Simulation summary

A neutral Sn-on-Te antisite in Y10Sn3Te3 in P-62m (32-atom cell, from the pure elements) was studied in r2SCAN, where its defect formation enthalpy ΔHf equals 0.60 eV.
A neutral vacancy on the Ta sublattice (VTa) in NbRu2Ta2W in Cmmm (supercell size: 24 atoms, reference: pure elements) was studied in r2SCAN, where its defect formation enthalpy ΔHf equals 2.66 eV.